Calculated properties

formula  symmetry  system  method  result
Sr2CuO2Br2  I4/mmm  +2.25% uniaxial strain along [001]  rev-vdW-DF2+U  average DOS within approximately ±0.2 eV of the Fermi level 0.117 states/eV per atom
RbCuMnN2  P-4m2  at 6 GPa  DFT (PBEsol)  average DOS within approximately ±0.2 eV of the Fermi level 0.511 states/eV per atom; spin polarization near the Fermi level 42.55 %; max. atomic spin moment m_s 2.580 μB
BiGa3Se2Te4  R3m  on the lattice of BiSb3Se2Te4  optB88-vdW  average DOS within approximately ±0.2 eV of the Fermi level 0.347 states/eV per atom
CaSnH4  P-6m2  -  DFT (PBEsol)  average DOS within approximately ±0.2 eV of the Fermi level 0.090 states/eV per atom